First-principles data

r2SCAN run on 4H-SiC (P63mc), C on Si's site, 4H polytype, charge 0, C3v symmetry finished: mean separation of the defect's carbon atom from 4 neighbouring carbon atoms = 1.680 Å, total magnetic moment (spin contribution) = 0 μB